Calculated properties

According to r2SCAN+rVV10, AlBN2 (Pm) (-0.75% biaxial strain in the (100) plane) has an energy relative to the unstrained cell of 1.244 meV/atom and a mean in-plane stress, positive in tension of -2.497 GPa.